Q: What does r2SCAN+U give for Ba3V(BO3)3 (R-3)?
A: The other spins edge below the valence band top is 1.43 eV and the other spins edge above the conduction band bottom is 1.26 eV.

Q: What does r2SCAN+rVV10 give for C18H12N2NiS2 (P2_1/c)?
A: The other spins edge below the valence band top is 0.56 eV and the other spins edge above the conduction band bottom is 0.28 eV.

Task: estimate the r2SCAN+U result for Re2NiBa4O12 (R-3m).
Answer: other spins edge below the valence band top 0.02 eV and other spins edge above the conduction band bottom 0.02 eV

Task: estimate the r2SCAN+U result for V2Ca3Si3O12 (P-1).
Answer: other spins edge below the valence band top 2.19 eV and other spins edge above the conduction band bottom 1.28 eV

Q: What does r2SCAN meta-GGA give for PaSc2CaS6 (R3)?
A: The other spins edge below the valence band top is 1.88 eV and the other spins edge above the conduction band bottom is 0.13 eV.

Q: What does r2SCAN meta-GGA give for PuSrN2 (P6_3/mmc)?
A: The other spins edge below the valence band top is 1.03 eV and the other spins edge above the conduction band bottom is 0.49 eV.

Task: estimate the r2SCAN+U result for Y2NiMnO6 (YNMO) (C2/m).
Answer: other spins edge below the valence band top 0.69 eV and other spins edge above the conduction band bottom 0.76 eV

Q: What does r2SCAN+U give for PuSr2NaO6 (P2_1/c)?
A: The other spins edge below the valence band top is 0.13 eV and the other spins edge above the conduction band bottom is 0.21 eV.